{"formula": "Si11As6H6F4", "sg": "P3", "xc": "DFT (r2SCAN)", "density [g/cm³]": 2.66, "energy above competing phases [meV/atom]": 49, "cohesive energy [eV/atom]": 3.82}
{"formula": "SiO2", "sg": "P6_122", "xc": "DFT (r2SCAN)", "density [g/cm³]": 2.20, "measured": "SiO2 (amorphous, fused quartz fiber): density 2.2 g/cm³"}
{"formula": "MoTeCl2O2F4", "sg": "Cm", "xc": "r2SCAN+rVV10", "density [g/cm³]": 3.76, "cohesive energy [eV/atom]": 3.98}
{"formula": "δ-WO3", "xc": "DFT (r2SCAN)", "density [g/cm³]": 7.19, "energy above competing phases [meV/atom]": -49, "cohesive energy [eV/atom]": 6.44, "measured": "density 7.16 g/cm³ (triclinic), cohesive energy 6.3084 eV per atom (triclinic, 0 K)"}
{"formula": "Bi2SnS4", "sg": "R-3m", "xc": "r2SCAN+rVV10", "density [g/cm³]": 6.16, "energy above competing phases [meV/atom]": 48, "cohesive energy [eV/atom]": 3.41}
{"formula": "PrRuO4", "sg": "P2_1/c", "xc": "r2SCAN+U", "density [g/cm³]": 6.57, "energy above competing phases [meV/atom]": -25}
{"formula": "PF3", "sg": "Cmc21", "xc": "r2SCAN+rVV10", "density [g/cm³]": 2.30, "energy above competing phases [meV/atom]": 34, "cohesive energy [eV/atom]": 4.04}
{"formula": "NiCrO2", "sg": "P2_1/m", "xc": "DFT (r2SCAN)", "density [g/cm³]": 5.46, "energy above competing phases [meV/atom]": 107, "cohesive energy [eV/atom]": 5.16}